DFT results

Q: What does r2SCAN meta-GGA give for CsCl-type TbMg?
A: The absorptive part of the interband relative permittivity at 3 eV is 9.3 and the absorptive part of the interband relative permittivity at 5 eV is 4.7.